Computed values

Compound	Space group	System	Theory	Remark	Formation energy [eV per atom]
trigonal Sr3SnTi2O9	P-3m1, trigonal	-	MACE-MPA-0 (machine-learned potential)	-	-2.98
monoclinic WReS2Se2	Pm, monoclinic	-	PBE+D3(BJ)	-	-0.53
orthorhombic ordered Ta0.5Nb0.5O2	Cmmm, orthorhombic	-	SevenNet-0 (machine-learned potential)	-	-2.56
TaInS2	P63/mmc	-	TPSS	doubtful: it includes the strain energy of another functional's geometry	-0.86
RuNi6Al	P4/mmm	-	r2SCAN+rVV10	doubtful: it includes the strain energy of another functional's geometry	-0.15
tetragonal MnFeCo3Ni3	P-4m2, tetragonal	-	LDA	doubtful: it includes the strain energy of another functional's geometry	0.07
trigonal WMo2CrN4	P-3m1, trigonal	-	r2SCAN	doubtful: it includes the strain energy of another functional's geometry	-0.41
monoclinic GeVN2F2	Pm, monoclinic	-	PBEsol	-	-1.26
cubic LiCuMn4S8	F-43m, cubic	-	PBE	-	-0.66
trigonal PtZnGa2	P-3m1, trigonal	-	PET-OMAD-S (machine-learned potential)	-	-0.32
CdZn3S4	Pm	-	PBEsol	-	-0.75
monoclinic ordered Hf0.5Zr0.5O2	C2/m, monoclinic	-	PBE	-	-3.44
trigonal CrPtTe4	P-3m1, trigonal	-	PBE	doubtful: it includes the strain energy of another functional's geometry	-0.30
orthorhombic Pb4S2SeTe	Pmmm, orthorhombic	-	PBEsol	-	-0.45
tetragonal SnIn2Te4	I-4m2, tetragonal	-	r2SCAN	-	-0.26
rhombohedral AuAgZn6	R-3m, rhombohedral	-	PET-OMat-S (machine-learned potential)	-	-0.04
monoclinic Y3AlSi6N8O6	Cm, monoclinic	-	PBEsol	-	-2.05
trigonal Hf6CO	P312, trigonal	-	MACE-MPA-0 (machine-learned potential)	-	-0.96
cubic FePtMn2	F-43m, cubic	-	PBEsol	-	0.10
monoclinic PdCoGeSi	Pm, monoclinic	-	PBEsol	-	-0.52
trigonal ScGaAlN3	P3m1, trigonal	-	PBEsol	-	-1.17
orthorhombic Be2ZnF6	C222, orthorhombic	-	SevenNet-l3i5 (machine-learned potential)	-	-2.96
monoclinic Hf3MoSi4	Pm, monoclinic	-	PBEsol	doubtful: it includes the strain energy of another functional's geometry	-0.70
monoclinic MoAs2 (molybdenum diarsenide)	C2/m, monoclinic	starting from the C2/m structure	LAK	doubtful: it includes the strain energy of another functional's geometry	-0.15